Calculated properties

ωB97M-V//ωB97X-D3(BJ) predicts that the gas-phase dissociation Mo(C4H6)(CO)4 → Mo(CO)4 + 1,3-C4H6 (ligand: butadiene) (remark: not checked against measurements) has a BDE at 0 K of 2.13 eV.
PBEsol ΔSCF on HSE06 geometries predicts that an O atom (bonded to 2 Si at 1.62 to 1.63 Å with an angle of 122°; 5.5 Å into the amorphous SiO2 from the interface) in a stack of bilayer model 2 of a-HfO2 on top of a-SiO2 (remark: atoms' shifts narrowly missed their lab check; one small model of the interface; includes this model's interface dipole) has an O 1s binding energy shift relative to the average inside the amorphous HfO2 of 1.72 eV, a ΔE_B(O 1s, initial state) relative to the amorphous HfO2 interior mean of 0.06 eV and an O 1s binding-energy shift due to final-state effects (reference: average line inside the amorphous HfO2 film) of 1.66 eV.
TASK on r2SCAN+rVV10 geometries gives a ferroelectric o-phase (Pca21) Hf0.5Zr0.5O2 (111) layer between two grounded Ru (0001) contacts (6 cation planes thick, ordered alloy, hcp Ru strained to fit the film, abrupt single-domain model, polarization counted from cubic fluorite, with 1/4 O removed for each outermost cation at its top interface) (remark: not checked against measurements; such voltages were far off in lab checks, mostly with the wrong sign) a built-in voltage V_bi (top minus bottom electron barrier, D = 0) of -0.15 V.
vdW-DF2 gives MeCHO adsorbed on bare TiN(100) (molecular adsorbate, areal density 0.86 nm⁻²) (remark: the same calculation in r2SCAN+rVV10 missed its lab check) a ΔE_ads (negative means binding) of -1.07 eV.